{"compound": "CaCu₄Rh", "space_group": "F4̄3m", "system": "neutral Ca vacancy defect, pure-element reservoirs, 24-atom supercell", "method": "hybrid DFT (HSE06)", "remark": "doubtful: it includes the strain energy of another functional's geometry", "E_f [eV]": 2.88}
{"compound": "Hf₅N₆Zr", "space_group": "Cm", "system": "neutral N vacancy defect (site 4 of 6), pure-element reservoirs, 36-atom supercell", "method": "DFT (r2SCAN)", "remark": "doubtful", "E_f [eV]": 3.70}